Within rev-vdW-DF2, Cu in place of one Si atom in the top plane of the Si-terminated Mo3Si(110) surface is found to have a height of Cu above the clean surface's top atoms of 0.12 Å, a displacement of Cu from the lattice site of 0.13 Å, a distance from Cu to the nearest Mo of 2.55 Å, a Bader charge of Cu of -0.32 e and a largest displacement of a host atom of 0.12 Å.
Within r2SCAN + dilute-defect thermodynamics with r2SCAN vibrations, a Ti vacancy (V(Ti)) in Ti5Si3 in P6_3/mcm (6-fold site with site symmetry m2m) (remark: this method missed its lab check on diffusion in compounds; uses lower magnetic states in which it wasn't relaxed) is found to have a log10 of the equilibrium concentration per lattice site at 400 °C (stoichiometric crystal) of -24.9, a log10 of the equilibrium concentration per lattice site at 400 °C (0.2 at.% excess Si) of -19.4 and a log10 of the equilibrium concentration per lattice site at 400 °C (0.2 at.% excess Ti) of -28.3.
polar Pca2₁ Hf0.5Zr0.5O2 containing Ba on 9.38% of cation sites together with compensating O-site vacancies on 4.69% of O sites (zero external stress, random alloy modelled by one Zr15Hf14Ba3O61 SQS) was studied in r2SCAN+rVV10 (remark: a more distorted form of the stress-free polar phase is lower), where its effective coordination number of O equals 3.1 and its mean bond length of O equals 2.132 Å.
gaseous GaS (name: gallium monosulfide) was studied in CCSD(T)//ωB97X-D3(BJ) (remark: not checked against measurements), where its vertical ionization energy equals 9.40 eV, its adiabatic ionization energy equals 8.92 eV, its vertical electron affinity equals 2.73 eV and its anion vertical detachment energy equals 2.77 eV.